Q: What does r2SCAN+rVV10 give for CaIn₄ intermetallic (space group C2/m)?
A: The volume per atom is 27.0 Å³ per atom.

Q: What does Boltzmann equation in r2SCAN give for Ag₂ZnSiO₄ (space group Pc)?
A: The mean relative phonon linewidth at 300 K (r2SCAN) is 8.5 %.

Task: estimate the r2SCAN+U result for FeVO4 (space group Cmcm) (gap: HSE06, wavelength: 193, thickness: 500).
Answer: computed Kane energy E_P of the lowest direct interband transition 0.00 eV

Q: What does r2SCAN, of the electrons alone, at long wavelengths give for pseudowollastonite-type strontium metasilicate?
A: The birefringence is 0.036 and the refractive index is 1.623.
When SrSiO3 (C2/c) is measured, the refractive index is 1.599 (at 589 nm, least principal value).

Task: estimate the r2SCAN+rVV10, for the best-conducting or the mean polarisation result for Sc3Sb2Se (space group P-3m1) (remark: above a zero of ε1 at 1.01 eV that is too damped to count).
Answer: lowest plasmon energy for the most conductive or the average polarisation 16.32 eV

Q: What does r²SCAN give for Hf4GaGe (space group P4/mcc)?
A: The mass density is 12.22 g/cm3, the formation energy with respect to competing phases is 10 meV atom⁻¹, the energy of cohesion is 5.96 eV atom⁻¹ and the total DOS at the Fermi energy is 0.58 per eV per atom.

Task: estimate the Meep, on r2SCAN result for Hf₂GeN (space group P6₃/mmc).
Answer: extinction ratio of the wire-grid polarizer at 365 nm 29.8 dB and transmittance of the wire-grid polarizer at 365 nm 67 %

Q: What does r²SCAN give for calcium tantalum nitride (CaTa₂N₃) (space group P6₃/mcm)?
A: The magnetization M is 0.00 μ_B/atom.

Task: estimate the perturbation theory (r2SCAN) result for Bi₃Mo₂AsO₁₂ (space group P1).
Answer: AMSET input high-frequency relative permittivity 5.4

Q: What does AMSET without the carriers' screening of phonons (r2SCAN's bands fitted to HSE06's, with spin-orbit coupling) give for stannite-type Cu₂CdSiTe₄?
A: The thermoelectric power from AMSET for 10¹⁹ electrons/cm³ at 600 K is -282 uV/K and the polar optical phonon scattering rate of electrons in the pure crystal at 600 K is 32.3 per ps.

Q: What does r²SCAN give for the (01-18) surface of iron cobalt germanide (Fe₂Co₂Ge) (space group R-3m)?
A: The work function φ is 4.40 eV.

Task: estimate the r²SCAN result for Er₂Cu₂Pb intermetallic (space group Cmmm).
Answer: E_form -0.45 eV atom⁻¹

Q: What does HSE06 with spin-orbit coupling give for mercury arsenide (HgAs₂) (space group P-3m1)?
A: The computed bandgap is 0.51 eV.

Q: What does r²SCAN give for ScZnAl intermetallic (space group Immm) (remark: the magnetic order is undecided)?
A: The magnetization M is 0.05 μ_B/atom.

Q: What does AMSET without the carriers' screening of phonons (r2SCAN's bands fitted to HSE06's, with spin-orbit coupling) give for AgCuCdSiSe₄ (space group I-4) (temperature: 600, bands: hse06, carriers: electrons, doping: 19)?
A: The μ_n at 600 K from AMSET is 178 cm²/Vs, the AMSET-calculated n-type mobility at 600 K along the axis with the second-highest mobility is 172 cm²/Vs, the ratio of POP to total scattering rate for electrons in the pristine crystal at T = 600 K is 94 %, the polar optical phonon scattering rate of electrons in the pure crystal at 600 K is 58.3 per ps, the electron drift mobility μ computed using AMSET at a carrier density of 10¹⁹ cm⁻³ and 600 K is 131 cm²/Vs and the σ (AMSET, n_e = 10¹⁹ cm⁻³, T = 600 K) is 209 S/cm.

Task: estimate the r2SCANh result for monoclinic lithium stannate.
Answer: volume per atom 9.8 Å³ per atom

Q: What does r²SCAN give for ε-FeSi (space group P213) (no spin)?
A: The E_form is -0.27 eV atom⁻¹.
In the lab, FeSi (P213) shows a formation enthalpy of -19 kcal/mol (298 K).

Q: What does r2SCAN+rVV10 give for BaMgBi₂ intermetallic (space group I4/mmm)?
A: The mass density is 7.09 g/cm3, the formation energy with respect to competing phases is -15 meV atom⁻¹, the energy of cohesion is 3.10 eV atom⁻¹ and the total DOS at the Fermi energy is 0.18 per eV per atom.

Task: estimate the r²SCAN result for lanthanum platinum arsenide (LaPt₈As₂) (space group C2/m).
Answer: mass density 16.12 g/cm3, energy of cohesion 5.57 eV atom⁻¹ and total DOS at the Fermi energy 0.43 per eV per atom

Q: What does GGA-PBEsol give for Sr₃Pd₂Au₃ intermetallic (space group Cmcm) (wavelength: 633, thickness: 10)?
A: The smallest principal plasma frequency ħω_p is 2.64 eV, the median-to-maximum ratio of the plasma frequencies along the three principal axes is 0.85, the reflectivity at 633 nm is 47 %, the Q_LSP (−ε′/ε″) at 633 nm is 0.09, the L* is 73 and the CIELAB red–green component is -1.

Q: What does Boltzmann equation in PET-MAD, on a structure that the potential relaxed and DFT didn't give for silver aluminum telluride (space group I-42d) (temperature: 300)?
A: The direction-averaged lattice thermal conductivity at 300 K from the phonon BTE with a machine-learning interatomic potential is 2.34 W m⁻¹ K⁻¹, the lattice thermal conductivity along the most conductive direction at 300 K from the Boltzmann transport equation with a machine-learned potential is 2.39 W m⁻¹ K⁻¹, the smallest principal value of the MLIP-based BTE lattice thermal conductivity tensor at 300 K is 2.24 W m⁻¹ K⁻¹, the lattice thermal conductivity anisotropy ratio κ_max/κ_min at 300 K (BTE, machine-learned potential) is 1.07, the mean lattice contribution to the thermal conductivity at 300 K with all elements monoisotopic (Boltzmann equation, machine-learnt potential) is 2.35 W m⁻¹ K⁻¹ and the mean relative phonon linewidth at 300 K (BTE, machine-learning potential) is 1.81 %.

Q: What does Boltzmann equation in r2SCAN give for scandium titanium oxide (Sc₂Ti₂O₇) (space group C2/m)?
A: The relative coherence contribution to the lattice thermal conductivity at 300 K (BTE, r2SCAN) is 8.07 %, the max/min LTC anisotropy at 300 K (DFT-r2SCAN + BTE) is 1.21, the lowest directional κ_L at 300 K (r2SCAN, phonon BTE) is 6.42 W m⁻¹ K⁻¹, the mean relative phonon linewidth at 300 K (r2SCAN) is 2.9 % and the mean κ_lat at T = 300 K obtained by solving the phonon Boltzmann equation with r2SCAN force constants is 6.93 W m⁻¹ K⁻¹.

Task: estimate the r²SCAN result for barium nickel oxide (Ba₃NiO₄) (space group R-3c).
Answer: volume per atom 18.4 Å³ per atom

Q: What does HSE06+D3 give for CaGe₂O₃ (space group Pnma)?
A: The computed bandgap is 2.94 eV.

Task: estimate the r²SCAN result for AlSiCN (space group P3m1).
Answer: lattice thermal conductivity along the most conductive direction at 300 K (BTE, r2SCAN) 334.33 W m⁻¹ K⁻¹ and increase in κ_L from natural abundance to isotopically pure at 300 K in r2SCAN 2.6 %

Task: estimate the r²SCAN result for the (001) surface of Ca3Al2GeAs (space group Imm2).
Answer: surface energy 0.54 J/m²

Q: What does Eliashberg theory (on r2SCAN's linear response, with PBEsol's spin-orbit correction) give for Pt₈Au intermetallic (space group Immm)?
A: The Sommerfeld coefficient γ (r2SCAN, SOC-corrected where applicable) is 35.33 mJ/(mol K²), the anisotropic Migdal–Eliashberg critical temperature T_c (r²SCAN, SOC-corrected where applicable) is 0.4 K, the electron-phonon mass enhancement parameter λ at the r2SCAN level, after any spin-orbit coupling correction is 0.42, the isotropic Eliashberg T_c (r2SCAN, SOC-corrected where applicable) is 0.3 K, the London magnetic penetration depth of the defect-free crystal (r2SCAN plus any SOC correction) is 41 nm and the coherence length ξ of the defect-free superconductor from r2SCAN, with any correction for spin-orbit interaction is 1390 nm.

Task: estimate the r²SCAN result for ScAuAl₂ intermetallic (space group Cmcm).
Answer: bandwidth of hyperbolic dispersion 0.00 eV, CIELAB chroma C*_ab 5, L* 80, CIELAB red–green component -2, CIE 1976 colour parameter b* 4 and smallest principal plasma frequency ħω_p 3.39 eV

Task: estimate the r2SCAN+rVV10 result for the (30-1) ordered ZnTe₀.₅S₀.₅ surface (space group Cm).
Answer: surface energy 0.54 J/m²

Task: estimate the r2SCAN+U result for Ba2NiTeO6 (space group Fm-3m).
Answer: E_form -2.20 eV atom⁻¹

Q: What does HSE give for magnesium molybdenum oxide (Mg₃MoO₆) (space group R-3)?
A: The magnetization M is 0.00 μ_B/atom.

Q: What does r²SCAN give for orthorhombic magnesium germanium nitride?
A: The computed Kane energy E_P of the lowest direct interband transition is 3.87 eV.